Computed values

formula & space group & functional & density of states within about 0.4 eV of the Fermi level [states/eV per atom] \\
\hline
Ni₄CoTi₃Si₄ & No. 6 & PBEsol & 0.735 \\